{"compound": "CuSc2O", "space_group": "R3m", "method": "r²SCAN+rVV10", "volume [Å³/atom]": 14.4}